crystal, space group, functional, result
CdZn₃S₂Te₂, Cmm2, r2SCAN, lattice constant a 8.280 Å; lattice constant b 8.372 Å; lattice constant c 5.834 Å; density 5.157 g/cm³; mean distance to the nearest neighbour 2.470 Å
Ta₃SbO₁₀, Pm, HSE06@PBE, theoretical band gap 2.63 eV